## diamond cubic Si (Fd-3m), interstitial Os, charge -1, spin 1/2, about D2d symmetry, nucleus: Si with 4 Si at 2.35 to 2.36 Å, 5.95 Å from the atom with the most spin, mean of 8 alike
HSE06 results
remark: the isotropic part lacks core polarization
isotropic hyperfine interaction with the ²⁹Si nucleus: -6.62 MHz
anisotropic ²⁹Si hyperfine constant b (A∥ = a + 2b): -0.62 MHz